Calculations on LaF2Cl in R-3m with DFT-LDA yield a calculated minimum direct energy gap of 4.657 eV.